First-principles data

With r²SCAN+rVV10, we obtain for the band of the C-C stretch of CH3 bonded to C (mixed with the C-C stretch of CH2 bonded to C and Si; one mode per cell) at the reacting site after the step O-H* + Si(nPr)Cl3 → O-Si(nPr)Cl2* + HCl on α-cristobalite SiO2(101) with a single-silanol density of 4.9 nm⁻² (1.6 nm² cell) (remark: such values missed their lab check in r2SCAN+rVV10; the product may have lower forms) a harmonic frequency of 1047 1/cm and an ω_harm (D in place of H) of 866 1/cm.